First-principles data

Compound	Functional	Remark	Result
GaAs/InAlAs (In fraction 0.5625) heterojunction on In₀.₄₃₇₅Al₀.₅₆₂₅As(001)	HSE06 + SOC	-	electron barrier from the first layer into the second 0.179 eV; hole barrier from the first layer into the second 0.346 eV; calculated first layer's gap 0.782 eV; calculated second layer's gap 1.31 eV
β-(Al0.625Ga0.375)2O3/β-(Al0.125Ga0.875)2O3 heterojunction on β-(Al0.125Ga0.875)2O3(010)	a dielectric-dependent hybrid + SOC	-	electron barrier from the first layer into the second -1.04 eV; calculated first layer's gap 6.45 eV; calculated second layer's gap 5.31 eV
AlAsP (P fraction 0.3125)/GaAsP (P fraction 0.375) heterojunction on GaAs(001)	HSE06 + SOC	-	electron barrier from the first layer into the second 0.253 eV; hole barrier from the first layer into the second -0.577 eV; calculated first layer's gap 1.93 eV; calculated second layer's gap 1.61 eV
Ge/In₀.₃₇₅Al₀.₂₅Ga₀.₃₇₅P heterojunction on GaAs(110)	HSE06 + SOC	this method failed a lab check: barrier for electrons	electron barrier from the first layer into the second 0.353 eV
In₀.₆₂₅Al₀.₀₆₂₅Ga₀.₃₁₂₅As₀.₆₂₅P₀.₃₇₅/InAsP (P fraction 0.625) heterojunction on InP(110)	HSE06 + SOC	-	electron barrier from the first layer into the second 0.0397 eV; hole barrier from the first layer into the second 0.00860 eV; calculated first layer's gap 0.929 eV; calculated second layer's gap 0.977 eV
Ca₀.₅Pb₀.₅HfO₃/BaSnO₃ heterojunction on BaSnO₃(001)	a dielectric-dependent hybrid + SOC	this method failed a lab check: barrier for electrons	electron barrier from the first layer into the second -2.80 eV
LaScO₃/Ba₀.₅Pb₀.₅HfO₃ heterojunction on LaScO₃(001)	a dielectric-dependent hybrid + SOC	this method failed a lab check: barrier for electrons	electron barrier from the first layer into the second -1.68 eV
Ge/SiGe (Ge fraction 0.71875) heterojunction on Ge(110)	HSE06 + SOC	-	electron barrier from the first layer into the second -0.0289 eV; hole barrier from the first layer into the second 0.190 eV; calculated first layer's gap 0.716 eV; calculated second layer's gap 0.878 eV